Within r2SCAN+rVV10, the Cr(Cu) defect (site 1 of 2) in enargite-type Cu3SbS4 (site fraction 1/12) is found to have an electronic density of states near the Fermi level (within about 0.4 eV) of 0.388 states/eV per atom.
Within PBEsol, ScZrIn(10-10) in No. 194 (4.3 Å thin film) (remark: doubtful: the cells may differ in a second way, such as a distortion that only some of them made, so their differences needn't come from the stated change) is found to have an electronic density of states near the Fermi level (within about 0.2 eV) of 1.683 states/eV per atom.
Within PBEsol, a neutral Te-on-Pd antisite in Pd2Te3 in R-3m (35-atom cell, Te-rich) is found to have a formation energy E_f of -0.07 eV.
Within HSE06, the Vac(Pt)⁰ defect (6-fold site) in BaLaPt8B2 in No. 191 (36-atom simulation cell, with respect to the elemental phases) (remark: doubtful: it includes the strain energy of another functional's geometry) is found to have a formation energy E_f of 0.69 eV.
MnFe2CoNi2(110) in No. 123 (6.9 Å thin film) was studied in r2SCAN, where its total magnetic moment per atom equals 2.15 μ_B/atom.
Within WC, Hf substituting for Ba in tetragonal BaO2 in I4/mmm (1 in 16) (remark: doubtful: it includes the strain energy of another functional's geometry) is found to have a ΔE_sub of -1.29 eV.
Within HSE06, CaYS2 in P4/mmm (remark: doubtful: it includes the strain energy of another functional's geometry) is found to have an E_form of -2.22 eV/atom.
Fe2CoNi3(010) in No. 65 (5.2 Å thin film) was studied in PBEsol+DMFT, where its computed energy band gap equals 0.00 eV.
Ca3Ag3AsSb2(10-10) in No. 189 (12.7 Å thin film) was studied in r2SCAN, where its nearest-neighbor distance averaged over all atoms equals 2.875 angstrom, its slab thickness d between the centres of the outermost atoms equals 11.39 angstrom and its shortest interatomic contact equals 2.772 angstrom.
LaNiCu11 in No. 2 was studied in r2SCAN, where its lattice parameter along the a axis equals 4.814 angstrom, its lattice constant b equals 6.364 angstrom and its c-axis lattice parameter equals 6.489 angstrom.
Within TASK, the Vac(O)⁰ defect (site 1 of 3) in a sheet of arsenic trioxide (As2O3) (20-atom simulation cell) is found to have a CBM depth below vacuum of 1.62 eV.
Within r2SCAN, MnNiSTe in No. 160 (remark: doubtful: it includes the strain energy of another functional's geometry) is found to have an E_form of -0.55 eV/atom.